Relaxed structures from a DFT study of these cases:
- rutile TiO2 with 2 W for Ti and 1 Ti vacancy in 16 formula units; lowest arrangement found, stress-free
- anatase TiO2 with 2 W for Ti and 1 Ti vacancy in 16 formula units; lowest arrangement found, stress-free
- α-PbO2-type TiO2 with 2 W for Ti and 1 Ti vacancy in 16 formula units; lowest arrangement found, stress-free

They can include metastable forms, forms that only their symmetry keeps from distorting, and reference structures, such as a clean host or a free molecule. Many lattices were held, and may come from another functional. Learned potentials proposed many of the starting structures, and made any amorphous part.

A crystal, started in the rutile structure (Ti13W2O32), relaxed in PBEsol with the lattice free:
{"group": "Fmm2", "cell": {"a": 13.02, "b": 13.102, "c": 11.746}, "sites": [["O", "8c", 0, 0.0957, 0.6243], ["O", "8c", 0, 0.0959, 0.8783], ["O", "8c", 0, 0.1048, 0.1148], ["O", "8c", 0, 0.105, 0.3878], ["O", "8d", 0.1491, 0, 0.5013], ["O", "8d", 0.1492, 0, 0.0015], ["O", "8d", 0.15, 0, 0.7514], ["O", "8d", 0.1594, 0, 0.2513], ["O", "16e", 0.0973, 0.2487, 0.7511], ["O", "16e", 0.0984, 0.2499, 0.5013], ["O", "16e", 0.2498, 0.1522, 0.1264], ["O", "16e", 0.2498, 0.1522, 0.3763], ["Ti", "4a", 0, 0, 0.7511], ["Ti", "8b", 0.25, 0.25, 0.2475], ["Ti", "8b", 0.25, 0.25, 0.4976], ["Ti", "8c", 0, 0.2446, 0.6232], ["Ti", "8c", 0, 0.2446, 0.873], ["Ti", "8d", 0.2465, 0, 0.1318], ["Ti", "8d", 0.2466, 0, 0.3705], ["W", "4a", 0, 0, 0.0183], ["W", "4a", 0, 0, 0.484]]}

A crystal, started in the rutile structure (Ti13W2O32), relaxed in r2SCAN+rVV10 with the lattice free:
{"group": "Fmmm", "cell": {"a": 11.776, "b": 12.992, "c": 13.077}, "sites": [["O", "8h", 0, 0.15, 0.5], ["O", "8h", 0, 0.159, 0], ["O", "16k", 0.25, 0.0983, 0.25], ["O", "16m", 0, 0.0974, 0.2515], ["O", "16n", 0.1273, 0, 0.4042], ["O", "16n", 0.1354, 0, 0.1045], ["O", "16o", 0.2498, 0.149, 0], ["O", "32p", 0.125, 0.2499, 0.1522], ["Ti", "4b", 0, 0, 0.5], ["Ti", "8c", 0, 0.25, 0.25], ["Ti", "8f", 0.25, 0.25, 0.25], ["Ti", "16n", 0.1249, 0, 0.2562], ["Ti", "16o", 0.1193, 0.2464, 0], ["W", "8g", 0.2312, 0, 0]]}

A crystal, started in the rutile structure (Ti13W2O32), relaxed in LDA with the lattice free:
{"group": "Fmmm", "cell": {"a": 11.657, "b": 12.904, "c": 12.99}, "sites": [["O", "8h", 0, 0.1501, 0.5], ["O", "8h", 0, 0.1582, 0], ["O", "16k", 0.25, 0.0985, 0.25], ["O", "16m", 0, 0.0976, 0.2516], ["O", "16n", 0.1273, 0, 0.4042], ["O", "16n", 0.1355, 0, 0.1054], ["O", "16o", 0.2497, 0.1493, 0.5], ["O", "32p", 0.1249, 0.2497, 0.152], ["Ti", "4b", 0, 0, 0.5], ["Ti", "8c", 0, 0.25, 0.25], ["Ti", "8f", 0.25, 0.25, 0.25], ["Ti", "16n", 0.1248, 0, 0.2552], ["Ti", "16o", 0.1194, 0.2462, 0], ["W", "8g", 0.2327, 0, 0]]}

A crystal, started in the columbite structure (Ti13W2O32), relaxed in PBEsol with the lattice free:
{"group": "C2", "cell": {"a": 9.088, "b": 11.039, "c": 9.852, "beta": 90.21}, "sites": [["O", "4c", 0.111, 0.9392, 0.0824], ["O", "4c", 0.1115, 0.4388, 0.5859], ["O", "4c", 0.112, 0.5607, 0.835], ["O", "4c", 0.1135, 0.559, 0.3338], ["O", "4c", 0.1147, 0.0578, 0.8354], ["O", "4c", 0.1156, 0.4409, 0.0849], ["O", "4c", 0.1204, 0.0531, 0.3152], ["O", "4c", 0.1215, 0.9283, 0.5878], ["O", "4c", 0.1285, 0.8099, 0.3293], ["O", "4c", 0.1305, 0.8155, 0.8321], ["O", "4c", 0.1334, 0.3069, 0.3326], ["O", "4c", 0.1355, 0.6925, 0.0803], ["O", "4c", 0.1364, 0.1904, 0.0841], ["O", "4c", 0.1376, 0.3116, 0.837], ["O", "4c", 0.1383, 0.6854, 0.5835], ["O", "4c", 0.1454, 0.1956, 0.5965], ["Ti", "2a", 0, 0.0904, 0], ["Ti", "2a", 0, 0.5888, 0], ["Ti", "2b", 0, 0.5828, 0.5], ["Ti", "4c", 0.0001, 0.4143, 0.2442], ["Ti", "4c", 0.2255, 0.3195, 0.5044], ["Ti", "4c", 0.2445, 0.8388, 0.0025], ["Ti", "4c", 0.2471, 0.6645, 0.7501], ["Ti", "4c", 0.2483, 0.6634, 0.2513], ["W", "4c", 0.0039, 0.9254, 0.7308]]}

A crystal, started in the columbite structure (Ti13W2O32), loosely relaxed in r2SCAN+rVV10 with the lattice free:
{"group": "C2", "cell": {"a": 9.076, "b": 11.035, "c": 9.855, "beta": 90.25}, "sites": [["O", "4c", 0.1115, 0.94, 0.083], ["O", "4c", 0.112, 0.4392, 0.5862], ["O", "4c", 0.1126, 0.5603, 0.8353], ["O", "4c", 0.1139, 0.5586, 0.334], ["O", "4c", 0.1149, 0.0573, 0.8352], ["O", "4c", 0.1161, 0.4413, 0.085], ["O", "4c", 0.1204, 0.0526, 0.3168], ["O", "4c", 0.122, 0.9297, 0.5876], ["O", "4c", 0.1279, 0.8096, 0.3304], ["O", "4c", 0.1298, 0.8153, 0.8317], ["O", "4c", 0.1326, 0.3061, 0.3325], ["O", "4c", 0.135, 0.6929, 0.0808], ["O", "4c", 0.1362, 0.1909, 0.0843], ["O", "4c", 0.1376, 0.3111, 0.8372], ["O", "4c", 0.1379, 0.6862, 0.5837], ["O", "4c", 0.1441, 0.1956, 0.5965], ["Ti", "2a", 0, 0.0902, 0], ["Ti", "2a", 0, 0.5889, 0], ["Ti", "2b", 0, 0.5828, 0.5], ["Ti", "4c", 0.0001, 0.4141, 0.7557], ["Ti", "4c", 0.2249, 0.319, 0.5042], ["Ti", "4c", 0.244, 0.8393, 0.0023], ["Ti", "4c", 0.2475, 0.664, 0.7502], ["Ti", "4c", 0.2487, 0.663, 0.2513], ["W", "4c", 0.0039, 0.9253, 0.7293]]}

A crystal, started in the columbite structure (Ti13W2O32), loosely relaxed in LDA with the lattice free:
{"group": "C2", "cell": {"a": 9.01, "b": 10.935, "c": 9.776, "beta": 90.2}, "sites": [["O", "4c", 0.1106, 0.9391, 0.0831], ["O", "4c", 0.1117, 0.4392, 0.5858], ["O", "4c", 0.1122, 0.5603, 0.8348], ["O", "4c", 0.1134, 0.5587, 0.3336], ["O", "4c", 0.1151, 0.0573, 0.8358], ["O", "4c", 0.1156, 0.441, 0.0845], ["O", "4c", 0.1205, 0.0543, 0.3165], ["O", "4c", 0.1223, 0.9284, 0.5865], ["O", "4c", 0.1295, 0.8093, 0.3297], ["O", "4c", 0.131, 0.8149, 0.8317], ["O", "4c", 0.1334, 0.307, 0.3322], ["O", "4c", 0.1354, 0.6925, 0.0804], ["O", "4c", 0.1367, 0.1906, 0.0839], ["O", "4c", 0.1377, 0.3109, 0.8368], ["O", "4c", 0.1382, 0.6861, 0.5831], ["O", "4c", 0.1437, 0.1947, 0.5963], ["Ti", "2a", 0, 0.0895, 0], ["Ti", "2a", 0, 0.5878, 0], ["Ti", "2b", 0, 0.5821, 0.5], ["Ti", "4c", 0.0001, 0.4149, 0.7553], ["Ti", "4c", 0.2259, 0.3188, 0.5044], ["Ti", "4c", 0.2447, 0.838, 0.0023], ["Ti", "4c", 0.2461, 0.6663, 0.7504], ["Ti", "4c", 0.2486, 0.664, 0.2513], ["W", "4c", 0.0033, 0.9265, 0.73]]}
